Computed values

Within harmonic transition-state theory on r2SCAN+rVV10//rev-vdW-DF2, the reaction Si(CH3)2* → SiCH3* + CH3* on Al/Cu-terminated θ-CuAl2(101) (remark: the same calculation in rev-vdW-DF2 missed its lab check on barriers) is found to have a log10 of the forward rate constant in s⁻¹ at 200 °C of -0.9, a log10 of the forward rate constant in s⁻¹ at 300 °C of 1.4, a log10 of the forward rate constant in s⁻¹ at 400 °C of 2.9 and a log10 kb (s⁻¹ per site, unit coverages) at 300 °C of 2.1. Within ωB97M-V/SMD//B3LYP-D4, the cleavage of the B–O bond in the borosilicate glass model cluster B(OH)2-OSi(OH)3 by aqueous HF (1 further explicit water, etchant at 1 mol/L, associative path) (remark: this method missed its lab check) is found to have a reactant complex (RC) electronic energy relative to infinitely separated reactants of -27.8 kJ mol⁻¹, a ΔE_elec of TS1 (B–F formation, H transfer) vs. separated reactants of 6.0 kJ mol⁻¹, a relative electronic energy of the first intermediate (adduct, separated reactants = 0) of -3.9 kJ mol⁻¹, an electronic energy of TS2 (H transfer) relative to the separated reactants of 8.9 kJ mol⁻¹, an electronic energy of the second intermediate (adduct) relative to the isolated reactants of -41.9 kJ mol⁻¹ and a ΔEel for separated reactants → TS3 (2 H transferred) of 3.6 kJ mol⁻¹. The reaction Si-OH + HBr → Si-Br + H2O of one molecule with one Si-OH bond in OH-containing amorphous SiO2 (OH/Si molar ratio 1/6, cell composition Si36O75H6) (at one 1.61 Å bond picked as typical, with the attacked Si bonded to 4 O, and the leaving O to 1 H and 1 Si at an angle of 125° to the bond) was studied in rev-vdW-DF2 on r2SCAN+rVV10 geometries (remark: not checked against measurements; the glass is a bond-switching model), where its energy of the pre-reaction complex relative to the gas-phase molecule and the bare glass equals -0.32 eV. the first intermediate in the aqueous cleavage of the Si-Ge bond of Si(GeH3)(OH)2-GeH3 (a cluster model of SiGe) by OH⁻ (6 further explicit waters, etchant at 1 mol/L, associative path; at this point: adduct) was studied in B3LYP-D4/C-PCM, where its Si–Ge distance to the leaving group equals 2.436 Å. Mg lattice diffusion in face-centred cubic Ir was studied in DFT-PBEsol (remark: the same calculation in r2SCAN missed its lab check), where its activation enthalpy of diffusion, including any defect formation enthalpy equals 4.59 eV. An O atom (bonded to 2 In and 1 Ga; 3.04 Å from the defect) at an O vacancy holding two H (charge 0; as two H on metals; the missing O was bonded to 2 In and 1 Ga; nearest metals Ga at 2.0 Å, In at 2.0 Å, In at 2.2 Å, Ga at 3.2 Å and Ga at 3.4 Å) in amorphous In-Ga-Zn oxide (In:Ga:Zn = 3:2:1) was studied in HSE06 on r2SCAN geometries (remark: such values missed their lab check; a learned potential made the glass), where its ¹⁷O C_Q equals 4.76 MHz. Within hybrid DFT (HSE06), a Li atom occupying a Ga lattice site neighboring a Ca atom occupying a Ga lattice site (Li_{Ga}–Ca_{Ga}) in monoclinic gallium oxide (charge 0, spin 1/2, on the Ga site with 4 O at a mean 1.84 Å and the Ga site with 6 O at a mean 2.00 Å, about C1 symmetry, nucleus: Ca with 6 O at 2.15 to 2.44 Å, part of the defect, 2.43 Å from the atom with the most spin) (remark: the isotropic part lacks core polarization) is found to have a ⁴³Ca hyperfine tensor eigenvalue of smallest absolute value of 0.49 MHz, an intermediate-magnitude principal value of the ⁴³Ca hyperfine tensor of 1.18 MHz and a ⁴³Ca principal hyperfine constant A3 (largest in magnitude) of 1.21 MHz. Within transition-state theory with Eckart tunneling on PW6B95-D3(BJ)//ωB97X-D3(BJ), the protonolysis reaction SiH2I2(g) + (CH3)2NNH2(g) → SiH2INHN(CH3)2(g) + HI(g) (remark: the same calculation in ωB97M-V missed its lab check on rates) is found to have a log10 of the bimolecular rate constant in cm³/(molecule·s) at 100 °C (high-pressure limit) of -17.3, a log10 of the bimolecular rate constant in cm³/(molecule·s) at 200 °C (high-pressure limit) of -16.9, a log10 of the bimolecular rate constant in cm³/(molecule·s) at 300 °C (high-pressure limit) of -16.6 and a log10 of the bimolecular rate constant in cm³/(molecule·s) at 400 °C (high-pressure limit) of -16.3. Within RPBE//rev-vdW-DF2, the decomposition of WO2Cl2* to WO2Cl* + Cl* over silicon-terminated tetragonal WSi2(112) with preadsorbed tungsten (18.5 atoms/nm²) (1.24 nm² cell) (remark: the surface itself rearranges; the layer is metastable) is found to have a transition-state energy referenced to the vapour-phase reactant of -6.06 eV. A Si atom (in C3H9Si; bonded to 3 C, and to O of the surface) of reacted SiMe3Cl (split into C3H9Si (on O) and Cl (on Y)) on hydroxylated bixbyite Y2O3(111), with 3.1 bridging OH per nm² (coverage 0.52 per nm²) was studied in r2SCAN+rVV10 (remark: other products may be lower), where its shortest Si–C bond length equals 1.87 Å, its length of the longest silicon–carbon bond equals 1.88 Å, its d(Si–O_surf) equals 1.64 Å and its Δz above the uppermost heavy atom of the adsorbate-free surface equals 1.8 Å. The H interstitial neighboring a Nb atom occupying a Hf lattice site (H_{i}–Nb_{Hf}) in monoclinic hafnium oxide [P2_1/c] (charge +1, spin 1/2, about C1 symmetry, nucleus: Hf with 7 O at 2.04 to 2.24 Å, 3.52 Å from the atom with the most spin) was studied in hybrid DFT (HSE06) (remark: hardly checked against measurements for such a metal; the isotropic part lacks core polarization), where its ¹⁷⁷Hf principal hyperfine coupling constant (smallest in magnitude) equals 11.2 MHz, its ¹⁷⁷Hf HFC principal value Aii (second largest in magnitude) equals 11.9 MHz and its ¹⁷⁷Hf A-tensor eigenvalue of largest magnitude equals 13.0 MHz. Within ωB97M-V//ωB97X-D3(BJ), the gas-phase dissociation As(NH2)(OtBu)2 → As(NH2)(OtBu) + OtBu (remark: not checked against measurements) is found to have a bond cleavage energy at 0 K of 3.28 eV. A surface Si atom (bonded to F and 2 Si, and to C of the adsorbate; 1.4 Å below the adsorbate-free surface's top heavy atom) beside reacted hexafluorobutadiene (split into C4F5 (on Si) and F (on Si)) on F-terminated Si(100)-(2×1) (one F per dimer atom) (coverage 0.85 per nm²) was studied in r2SCAN on r2SCAN+rVV10 geometries (remark: other products may be lower), where its ground-state QTAIM charge of Si equals 1.46 e and its net Bader charge of the core-ionized silicon atom, core-hole charge included equals 0.54 e. Within DFT (LDA), perovskite SrZrO3 with 1 Sc for Zr and 1 F for O in 8 formula units (lowest arrangement found, stress-free, space group P1, pseudocubic axes a ≤ b ≤ c, single domain at 0 K and fixed strain) (remark: the same calculation in r2SCAN+rVV10 missed its lab check) is found to have an average total (electronic + ionic) dielectric constant of 29.4, a static relative permittivity along the a axis of 31.3, a static dielectric tensor component εbb of 28.5 and a static permittivity εc of 28.5. Within harmonic transition-state theory on r2SCAN+rVV10//rev-vdW-DF2, the reaction Rh(C2H4)2(acac)* → Rh(CH3C(O)CHC(CH2)O)(C2H4)2* + H* on Rh(111) precovered with 10.2 H per nm² (1.57 nm² cell, acac: acetylacetonate) (remark: the same calculation in rev-vdW-DF2 missed its lab check on clean surfaces' barriers; the slab's lower magnetic state isn't used; may be too fast, as any rise to the separated fragments isn't counted) is found to have a log10 of the forward rate constant in s⁻¹ at 200 °C of 9.8, a log10 of the forward rate constant in s⁻¹ at 300 °C of 10.4 and a log10 of the forward rate constant in s⁻¹ at 400 °C of 10.9. Within ωB97X-D3(BJ), the gas-phase silylation Ir(Me-amd)(CO)2 + Si2H6 → Ir(SiH3)(CO)2 + SiH3N(C(CH3)(NCH3))(CH3) (Me-amd: N,N'-dimethylacetamidinate) is found to have a relative entropy ΔS of the singlet TS in step 2 of 2 at 298 K and 1 bar (separated reactants as zero) of -188.4 J/(mol K) and a ΔZPE‡ relative to separated reactants (singlet path, step 2 of 2) of 7.2 kJ mol⁻¹. Within HSE06-D3(BJ)//r2SCAN+rVV10, the reaction Si-N-H* + TaCl5 → Si-N-TaCl4* + HCl (next cycle's ligand exchange; following N-H* + SiCl4 → N-SiCl3* + HCl and then N-SiCl3* + NH3 → N-SiCl2(NH2)* + HCl and then N-SiCl2(NH2)* + NH3 → N-SiCl(NH2)2* + HCl and then N-SiCl(NH2)2* + NH3 → N-Si(NH2)3* + HCl; the grafted Si is bonded to one NH of the surface) on (0001) face of β-Si3N4 bearing 6.0 NH2 and 6.0 NH per 100 Å² (1.50 nm² cell) (remark: r2SCAN+rVV10 missed its lab check on barriers; a higher saddle may lie on the way) is found to have an E(TS) − E(adsorbed reactants) of 1.04 eV, a ΔE‡ relative to separated reactants of -0.88 eV, a reverse barrier from an intermediate of 0.41 eV and an overall kinetic barrier (largest E_later − E_earlier over all pairs of states, counting desorption) of 1.12 eV. Within DFT (r2SCAN), an O atom (bonded to 2 Ga and 2 Zn; 3.36 Å from the defect) at interstitial H (charge -1; as a hydroxyl; nearest metals Ga at 2.4 Å, Ga at 2.6 Å, Zn at 2.6 Å, Ga at 2.7 Å and Zn at 2.9 Å) in amorphous gallium zinc oxide with an atomic Ga:Zn ratio of 5:1 (remark: not checked against measurements; a learned potential made the glass; metals trap two of the electrons; includes a lasting rearrangement of the glass; without the cell's charged background, about 0.2 eV higher per unit of positive charge; with the core hole its sign may differ) is found to have a ΔEB(O 1s, initial state) with respect to the pristine-film O average of 0.06 eV and an initial-state oxygen 1s core-electron binding energy minus that of the same atom without the defect of 0.15 eV. Within PBEsol ΔSCF on r2SCAN geometries, a missing N atom neighboring a C atom occupying a B lattice site (v_{N}–C_{B}) in h-boron nitride [P6_3/mmc] (at the measured lattice, charge -2, atom: N with 2 B at 1.44 to 1.49 Å and 1 C at 1.85 Å, 1.3 Å from the defect) (remark: such values missed their lab check) is found to have a ΔEB(N 1s) relative to the perfect crystal of -1.89 eV. Within HSE06 on r2SCAN geometries, a Ga atom (bonded to 4 O; 2.85 Å from the defect) at an O vacancy holding one H (charge -1; as H on metal; the missing O was bonded to 3 In and 1 Zn; nearest metals In at 2.0 Å, Zn at 2.2 Å, In at 2.3 Å, In at 2.3 Å and Ga at 3.0 Å) in amorphous In-Ga-Zn-O (In:Ga:Zn = 3:1:1) (remark: such values missed their lab check; a learned potential made the glass; it may ionize in a larger cell; metals trap two of the electrons, and in HSE06 such forms are almost never as stable as charge +1; includes a lasting rearrangement of the glass) is found to have a ⁷¹Ga NMR quadrupolar coupling parameter C_Q of 18.1 MHz. Ti at the metal/ceramic-type coincidence boundary joining Ir(111) to the Si-terminated (111) face of 3C-SiC (one solute atom per 0.77 nm², matched at 4:3 surface cells, rotated by 30°, SiC strained by 1.9% and 1.9%) was studied in DFT-PBEsol (remark: the same calculation in r2SCAN missed its lab check; an idealized interface, with no sites tried inside the SiC; the conductor would break within itself first; includes a transfer of charge that parted faces wouldn't have), where its Δ(2γ_int) per solute atom in the Rice-Wang model, solute on the SiC fracture surface (negative = embrittling) equals 2.63 eV. a single Al adatom at an A-type step on Al(111) with Ti in every other edge site was studied in r2SCAN+rVV10 (remark: this method missed its lab check on metal adatoms; the slab's magnetism may be an artefact; the added element's arrangement is assumed), where its E_ads(step foot) relative to the gas-phase atom (negative = exothermic) equals -3.775 eV. a metal-ferroelectric-metal stack of (001)-oriented P4mm BaTiO3 and V(001) electrodes at zero bias (17 cation planes thick, ending in BaO, bcc V strained to fit the film, started as one domain, polarity named as it started, planes counted from the interface that the polarization points away from) was studied in r2SCAN+rVV10 (remark: not checked against measurements; the electrode is strained by up to 5.9%; the film split into two opposed domains, so its polarization and field are only means), where its avg. cation Bader charge, cation plane no. 1 equals 1.42 e, its avg. cation Bader charge, cation plane no. 2 equals 2.21 e, its avg. cation Bader charge, cation plane no. 3 equals 1.56 e, its avg. cation Bader charge, cation plane no. 4 equals 2.26 e, its avg. cation Bader charge, cation plane no. 5 equals 1.56 e and its avg. cation Bader charge, cation plane no. 6 equals 2.27 e. boron phosphide [F-43m] (in shear on (111) along [1-10], other stresses relaxed) was studied in DFT (r2SCAN) (remark: this method missed its lab check), where its ideal shear strength (first maximum of the true stress) equals 30.5 GPa and its theoretical shear strength normalised by the shear modulus equals 0.192. Within r2SCAN+rVV10, the reaction N2H4(g) + H* → N2H3* + H2(g) (exchange with a surface group; the molecule's H atom bonds to the surface group's H atom, and the rest of the molecule stays on the surface) at a surface Al atom on otherwise clean AlN(10-10) surface (1.23 nm² cell) (remark: the saddle covers only a later part of the step; the saddle may be that of another motion) is found to have a vibrational zero-point contribution to the energy barrier from the adsorbed state of -0.14 eV and a zero-point energy correction to the transition-state energy relative to the separated reactants of -0.07 eV. Within hybrid DFT (HSE06), interstitial H near the interface of pseudomorphic Ge on Si(001) (4.1 Å into the Si from interface 1, bonded to 2 Si at charge +1, bonded to 1 Si at charge -1) (remark: one site in one model; one charge is only metastable; its depth differs with its charge; this method missed its lab check) is found to have a (+1/0) charge transition level above the Ge VBM of -0.02 eV, a CTL (+1/0) depth below the Ge CBM of 0.46 eV, a (+1/0) charge transition level above the Si VBM of 0.95 eV, a CTL (+1/0) depth below the Si CBM of 0.18 eV, a (+1/-1) charge transition level above the Ge VBM of -0.18 eV and a CTL (+1/-1) depth below the Ge CBM of 0.62 eV. A Mo atom occupying an In lattice site neighboring a C atom occupying an O lattice site (Mo_{In}–C_{O}) in c-indium oxide (in its lowest form at each charge) was studied in DFT (r2SCAN) (remark: not checked against measurements), where its Ω_rel for q = +3 with EF at the valence-band maximum equals 4.8 Å3, its defect relaxation volume in charge state +3 at EF = E_CBM equals 21.0 Å3, its minimum dE_f/dε over defect orientations for biaxial tensile strain in the (001) plane, q = +3, EF at the VBM equals -111 meV/%, its upper bound over defect orientations of the formation energy change per unit tensile biaxial strain in the (001) plane, charge +3, Fermi level at VBM equals 30 meV/%, its strain derivative of the defect formation energy for uniaxial stress along [110] (tensile strain positive), charge state +3, EF at the VBM, minimum over defect orientations equals -62 meV/% and its formation energy change per unit tensile strain under [110] uniaxial stress, highest value over orientations, q = +3, EF at the valence band maximum equals 19 meV/%. An O atom (neighbours Ga at 1.82 Å (which has 4 O), Ga at 1.87 Å (5 O), Ga at 2.03 Å (5 O); 2.81 Å from the defect) at an O vacancy (charge 0; the missing O was bonded to 1 In and 2 Ga; nearest metals Ga at 1.8 Å, In at 1.8 Å, Ga at 2.6 Å, Ga at 3.3 Å and Ga at 3.3 Å) in amorphous In-Ga-Zn oxide (In:Ga:Zn = 1:4:1) was studied in DFT (r2SCAN) (remark: not checked against measurements; a learned potential made the glass; with the core hole its sign may differ), where its ΔEB(O 1s, initial state) with respect to the pristine-film O average equals -0.41 eV and its initial-state oxygen 1s core-electron binding energy minus that of the same atom without the defect equals 0.24 eV. Within DFT (r2SCAN), the 10 non-hydroxyl O atoms (those within 4 Å of the defect) at interstitial H (charge +1; as a hydroxyl; nearest metals Zn at 2.3 Å, In at 2.7 Å, Zn at 2.8 Å, In at 2.9 Å and Zn at 3.0 Å) in amorphous indium zinc oxide with an atomic In:Zn ratio of 1:2 (remark: not checked against measurements; a learned potential made the glass; includes a lasting rearrangement of the glass; without the cell's charged background, about 0.2 eV higher per unit of positive charge) is found to have a mean O 1s binding energy shift in the initial-state approximation, relative to the same atoms without the defect of -0.20 eV. SiH2I adsorbed on Si-terminated IrSi(011) (axes b < a < c) precovered with 8.3 I per nm² (1.57 nm² cell) was studied in rev-vdW-DF2 (remark: this method missed its lab check on clean surfaces; the layer rearranges into a higher form than its reference, and a lower one may exist; an adsorbed state may be short-lived), where its formation energy w.r.t. SiH4(g) + HI(g) + H2(g) equals -0.77 eV and its ΔΔE_ads vs. clean surface (positive = weaker binding) equals 1.81 eV. Al-doped zinc-blende Zn0.67Mg0.33O (4.17% of cation sites) with 2.08% compensating cation vacancies (stress-free, one quasi-random Zn29Mg16Al2O48 cell) was studied in DFT-PBEsol (remark: not checked against measurements), where its lattice parameter a equals 4.546 Å. Within PBEsol on HSE06 geometries, a Hf atom occupying an Al lattice site neighboring a F atom occupying an O lattice site (Hf_{Al}–F_{O}) in alpha-alumina [R-3c] (charge +1, spin 1/2, about C1 symmetry, nucleus: Al with 5 O at 1.77 to 2.03 Å, 2.8 Å from the atom with the most spin) (remark: the isotropic part lacks core polarization) is found to have an a_iso(²⁷Al) of 200 MHz and a ²⁷Al anisotropic hyperfine constant b (A∥ = a + 2b) of 15.0 MHz.